Calculated properties

Task: estimate the r2SCAN+rVV10 result for the reaction Si-C + H2O → Si-OH + H-C of one molecule with one Si-C bond in carbon-bridged OSG (SiCOH) with bridging CH2:O = 1:3 (model Si32C16O48H32) (at a typical Si–C linkage of 1.87 Å, target Si bonded to 2 O and 2 C, leaving C to 2 H and 2 Si, with Si–C–X angles of 108°, 108° and 120°) (remark: the glass is a bond-switching model).
Answer: zero-point correction to the energy of the molecule beside the bond before it reacts (relative to the free gas and the empty glass) 0.07 eV, zero-point correction to the transition-state energy (relative to the free gas and the empty glass) -0.04 eV and zero-point correction to the reaction energy (from the free gas and the empty glass) 0.14 eV